DFT results

We ran r2SCAN+SOC on the (110) surface of YScCu2 (P4/mmm) (4.7 Å film) (remark: doubtful) and found that its DOS near EF (about ±0.2 eV) is 1.011 states/eV per atom.